Simulation summary

Compound & Symmetry & Method & E$_{f}$ [eV atom⁻¹] \\
\hline
trigonal Mn$_2$CeO$_6$ & P-31m, trigonal & r2SCAN+U & -2.50 \\